Calculated properties

At the DFT (r2SCAN) level, an O atom (bonded to 2 Ga; to 3 Ga without the defect; 2.72 Å from the defect) at an O vacancy (charge 0; the missing O was bonded to 3 Ga; nearest metals Ga at 1.4 Å, Ga at 1.5 Å, Ga at 2.3 Å, Ga at 3.3 Å and Ga at 3.3 Å) in amorphous-phase Ga2O3 (remark: such values missed their lab check; a learned potential made the glass) shows an electric quadrupole coupling constant C_Q of the O-17 nucleus of 4.19 MHz and an electric field gradient asymmetry parameter of 0.59.

At the r²SCAN + T-matrix and Boltzmann transport level, a C-on-O substitution (C_O) in alpha-Al2O3 (neutral defect with 2 unpaired electrons, concentration 1 × 10²⁰ cm⁻³, directionally averaged) (remark: this method missed its lab check; leaves out scattering by the defect's spin or reorientation) shows a phonon thermal conductivity at 300 K with the defect's mass mismatch but unchanged force constants of 39.4 W/m·K and a lattice thermal conductivity at 300 K with defect scattering from force-constant changes only of 36.9 W/m·K.

At the BEEF-vdW on rev-vdW-DF2 geometries level, an ordered monolayer of the amine C8H19N (R-NH2 → RNH2*, R = octyl) on bare WC(0001), ending in W (3.9 molecules per square nanometre, with 2 in the computational cell) (remark: not checked against measurements) shows an energy change per molecule on reaction of the gas with the uncoated surface (negative if energy is released) of -1.23 eV and a work function of the unfunctionalized surface of 5.11 eV.

According to HSE06 ΔSCF on r²SCAN geometries, a metal with a share of the trapped electrons at an O vacancy holding one H (charge -1; with two electrons trapped on metals) in amorphous In-Ga-Zn-O (In:Ga:Zn = 3:1:1) (remark: not checked against measurements; a learned potential made the glass; without the cell's charged background, about 0.2 eV higher per unit of positive charge; most sites may ionize in a larger cell; some sites include a lasting rearrangement of the glass; most sites are probably less stable than at charge +1) has a site-averaged In 3d CLS (33 In sites, site BE minus mean In BE in the defect-free film) of -0.48 eV, an In 3d BE shift vs. the defect-free film's In mean (lowest of 33 In sites) of -1.07 eV, an In 3d core-level shift (CLS) from the mean In 3d BE of the defect-free film, maximum across the 33 sites that are In of -0.10 eV, a mean In 3d core-level binding-energy shift over the 7 sites bonded to 3 O (relative to the In mean in the defect-free film) of -0.69 eV, a mean In 3d core-level binding-energy shift over the 21 sites bonded to 4 O (relative to the In mean in the defect-free film) of -0.45 eV and a mean In 3d core-level binding-energy shift over the 3 sites bonded to 5 O (relative to the In mean in the defect-free film) of -0.38 eV.

At the transition-state theory on r²SCAN+rVV10 level, a single tungsten adatom on Cu(111) whose surface layer is a quarter Mg (remark: not checked against measurements; functionals disagree on its spin; the added element's arrangement is assumed; the prefactor is assumed, and may be tenfold off) shows an exchange rate per path with a surface atom at 25 °C of 0.017 s⁻¹, an exchange rate per path with a surface atom at 100 °C of 12 s⁻¹, an exchange rate per path with a surface atom at 250 °C of 21000 s⁻¹ and an exchange rate per path with a surface atom at 400 °C of 1.3e+06 s⁻¹.

According to optB88-vdW//rev-vdW-DF2, the reaction [CH3][N]1[Si]2[N]([CH3])[C]12[CH3]* → cyclo[C(CH3)N(CH3)SiN(CH3)]* on Ni(111) (remark: the same calculation in rev-vdW-DF2 missed its lab check; an earlier saddle may be higher; further bonds break past the saddle) has an energy barrier for the surface reaction from the adsorbed initial state of 0.87 eV.

According to r²SCAN+rVV10//rev-vdW-DF2, the surface reaction N2H4(ads) → 2 NH2(ads) on Mo(321) with 2.4 preadsorbed Cp ligands per nm² (cell cross-section 1.67 nm^2) (remark: the same calculation in rev-vdW-DF2 missed its lab check on clean surfaces' barriers; the layer has a lower arrangement that the search missed) has an energy barrier for the surface reaction from the adsorbed initial state of 0.47 eV.

At the RPBE//r²SCAN+rVV10 level, the reaction AlMe3 → AlMe2* + Me* (dissociative adsorption) on Ru(0001), with a quarter layer of O in hcp hollows (2×2) (1.01 nm² cell) (remark: r2SCAN+rVV10 missed its lab check on barriers; a barrierless path may exist; a higher saddle may lie on the way; the saddle covers only a later part of the step; the saddle covers only part of the step) shows a reverse barrier height Eb,rev of 0.50 eV.

At the r²SCAN+rVV10//rev-vdW-DF2 level, the surface reaction IrF6(ads) + Si(ads) → IrF5(ads) + SiF(ads) on Ir(211) bearing 3.7 preadsorbed Si per nm² (cell cross-section 1.09 nm^2) (remark: the same calculation in rev-vdW-DF2 missed its lab check on clean surfaces' barriers; only an estimate, as no saddle converged; the clean surface's value is doubtful; it binds differently on the clean surface) shows a TS energy shift, covered minus clean surface, gas-referenced of 0.18 eV.

According to r²SCAN+rVV10, the reaction O-H* + O-WCl4* → (O)2WCl3* + HCl (later ligand exchange; following O-H* + WCl5 → O-WCl4* + HCl; the grafted W is bonded to one O and one OH of the surface) on amorphous InGaZnO4 with 6.9 OH per nm² (1.16 nm² cell) (remark: one patch of a glass that a learned potential made; other bonds change too; the initial surface has a lower form; the reference surface relaxed to a lower form; the saddle covers only part of the step; the starting fragment isn't quite the equation's) has a zero-point energy correction to the activation energy of -0.01 eV.

According to HSE06//r²SCAN+rVV10, the removal of one surface atom as ZrF4(g) on bare m-ZrO2(001) + 8.4 HF(ads)/nm² in a rearranged geometry (1.07 nm^2 surface supercell) (remark: not checked against measurements; a rebuilt layer, which a real surface needn't reach; an upper bound) has an E_removal (easiest site found, any ligands from the surface) of 3.01 eV.

According to DFT (r2SCAN), an O atom (bonded to 2 In and 2 Ga; to 1 In and 2 Ga without the defect; 2.55 Å from the defect) at an O vacancy (charge 0; the missing O was bonded to 2 In and 2 Ga; nearest metals Ga at 1.7 Å, Ga at 1.8 Å, In at 2.0 Å, In at 2.4 Å and In at 3.5 Å) in amorphous In-Ga-Zn-O (In:Ga:Zn = 3:2:1) (remark: such values missed their lab check; a learned potential made the glass; includes a lasting rearrangement of the glass) has an electric quadrupole coupling constant C_Q of the O-17 nucleus of -3.53 MHz and an electric field gradient asymmetry parameter of 0.20.